According to DFT (LDA), monoclinic Mo3Se5S [Cm, no. 8] (remark: doubtful: it includes the strain energy of another functional's geometry) has an energy of mixing from MoSe2 and MoS2 in the R3m structure of -0.160 meV/atom.